First-principles data

AuBiTe (001) (P2_13, #198), 10.3 Å thick layer; DFT (r2SCAN); specific surface energy: 0.26 J m⁻²
La2Ni2Ga (110) (Cmmm, #65), 11.3 Å thick layer; hybrid DFT (HSE06); WF: 2.41 eV